Nb3W [Immm] (on the lattice of V3W) was studied in r2SCAN, where its N(E) within ~0.2 eV of E$_F$ equals 0.695 states/eV per atom and its mean Fermi speed equals 7.202 10⁵ m/s.
ε-Ti2N [P42/mnm] (+2.4% biaxial strain in the (100) plane, other dimensions held) was studied in SG4, where its N(E) within ~0.2 eV of E$_F$ equals 0.509 states/eV per atom, its strain energy per atom equals 20.51 meV/atom and its mean in-plane stress σ$_∥$ (positive = tensile) equals 11.01 GPa.
Within PBEsol, Cu4Ni [I4/mmm] is found to have a N(E) within ~0.2 eV of E$_F$ of 0.527 states/eV per atom.
TiMn$_4$Mo$_5$ [P4/mmm, No. 123] was studied in PBEsol+SOC, where its N(E) within ~0.2 eV of E$_F$ equals 1.306 states/eV per atom, its largest atomic spin magnetic moment equals 1.642 μ_B and its maximum on-site orbital magnetic moment (absolute value) equals 0.016 μ_B.
Co$_4$Pt$_3$Mn$_2$ [C2/m, No. 12] was studied in optPBE-vdW, where its N(E) within ~0.2 eV of E$_F$ equals 1.362 states/eV per atom, its spin polarization around the Fermi energy equals -12.32 % and its largest atomic spin magnetic moment equals 2.999 μ_B.
Within SCAN, Sc$_4$PdNi$_3$ [R$\bar{3}$m, No. 166] ((0001)-plane biaxial strain: -3%) is found to have a N(E) within ~0.2 eV of E$_F$ of 0.639 states/eV per atom.
Within r2SCAN, FePdNi$_2$N [P4/mmm, No. 123] is found to have a N(E) within ~0.2 eV of E$_F$ of 0.567 states/eV per atom, a spin polarization around the Fermi energy of -53.84 % and a largest atomic spin magnetic moment of 2.989 μ_B.
MnCo$_3$Pd [Imm2, No. 44] ((010)-plane biaxial strain: -1.2%) was studied in r2SCAN, where its N(E) within ~0.2 eV of E$_F$ equals 0.771 states/eV per atom, its spin polarization around the Fermi energy equals -58.58 % and its largest atomic spin magnetic moment equals 3.247 μ_B.
Within PBEsol, Nb$_2$Ru$_3$IrCo$_2$ [Pmm2, No. 25] (at a pressure of 5 GPa) is found to have a N(E) within ~0.2 eV of E$_F$ of 0.948 states/eV per atom.
Within r2SCAN+rVV10, PtWS4 [C2/m] is found to have a N(E) within ~0.2 eV of E$_F$ of 0.439 states/eV per atom.
MoCo$_3$Si$_2$ [P4/mmm, No. 123] (lattice parameters set to MoRu$_3$Si$_2$ values) was studied in PBEsol+SOC, where its N(E) within ~0.2 eV of E$_F$ equals 0.656 states/eV per atom, its largest atomic spin magnetic moment equals 0.747 μ_B and its maximum on-site orbital magnetic moment (absolute value) equals 0.022 μ_B.
Within LDA, MnNiSi [P6$_3$/mmc, No. 194] is found to have a N(E) within ~0.2 eV of E$_F$ of 0.814 states/eV per atom, a spin polarization around the Fermi energy of -26.60 %, a largest atomic spin magnetic moment of 1.769 μ_B, a magnetocrystalline anisotropy energy (MAE, easy axis positive) of 0.028 meV/atom, a magnetocrystalline anisotropy energy density (positive for an easy axis) of 0.419 MJ/m³ and an orbital part of the moment on the most strongly magnetic element of 0.018 μ_B.
PtNO$_2$F$_6$ [Cmmm, No. 65] (-0.8% [010] uniaxial strain) was studied in r2SCAN+D3(BJ), where its N(E) within ~0.2 eV of E$_F$ equals 0.545 states/eV per atom, its spin polarization around the Fermi energy equals -94.10 %, its largest atomic spin magnetic moment equals 0.479 μ_B, its strain energy per atom equals 0.137 meV/atom and its uniaxial stress (tension positive) equals -0.303 GPa.
BaSr2Hg4 [Immm] (-1.5% biaxial strain in the (001) plane) was studied in r2SCAN, where its N(E) within ~0.2 eV of E$_F$ equals 0.752 states/eV per atom, its strain energy per atom equals 1.998 meV/atom and its mean in-plane stress σ$_∥$ (positive = tensile) equals -0.630 GPa.
Ca$_4$AuO$_5$ [I4/m, No. 87] was studied in PBEsol+D3, where its N(E) within ~0.2 eV of E$_F$ equals 0.462 states/eV per atom.
Within HSEsol+SOC, La$_2$AlO$_2$ [I4/mmm, No. 139] (lattice parameters set to La$_2$InO$_2$ values) is found to have a N(E) within ~0.2 eV of E$_F$ of 0.646 states/eV per atom.
Within r2SCAN, Al$_4$NbGa$_3$ [I4/mmm, No. 139] (lattice parameters set to Zr$_4$NbGa$_3$ values) is found to have a N(E) within ~0.2 eV of E$_F$ of 0.394 states/eV per atom.
MoTiCSi [R3m] (at 3 GPa) was studied in PBEsol, where its N(E) within ~0.2 eV of E$_F$ equals 0.789 states/eV per atom and its mean Fermi speed equals 3.535 10⁵ m/s.
Within SCAN, TaCoNiAl5 [Pmm2] (on the lattice of TaNbNiAl5) is found to have a N(E) within ~0.2 eV of E$_F$ of 0.472 states/eV per atom.
ZrIrNiSn [R3m, No. 160] (+2.4% strain along [11$\bar{2}$0], no Poisson relaxation) was studied in LDA (VWN), where its N(E) within ~0.2 eV of E$_F$ equals 0.740 states/eV per atom and its mean Fermi speed equals 3.154 10⁵ m/s.
FePt$_4$Zn [P4/mmm, No. 123] was studied in PBEsol+SOC, where its N(E) within ~0.2 eV of E$_F$ equals 0.647 states/eV per atom, its largest atomic spin magnetic moment equals 2.878 μ_B and its maximum on-site orbital magnetic moment (absolute value) equals 0.051 μ_B.
Within PBEsol, Sc$_3$NiCu$_2$Al$_3$ [P$\bar{6}$2m, No. 189] is found to have a N(E) within ~0.2 eV of E$_F$ of 0.567 states/eV per atom.
Within r2SCAN, Pb2CdTe3 [I4/mmm] (on the lattice of Hg2CdTe3) is found to have a N(E) within ~0.2 eV of E$_F$ of 0.127 states/eV per atom.
Y$_2$Ga$_2$Ge$_2$N [I4/mmm, No. 139] (at a pressure of 7.5 GPa) was studied in r2SCAN, where its N(E) within ~0.2 eV of E$_F$ equals 0.340 states/eV per atom.